Calculated properties

According to PET-OMat-S (machine-learned potential), MgIn₈ (I4/mmm, no. 139) has an incompressibility of 37 GPa.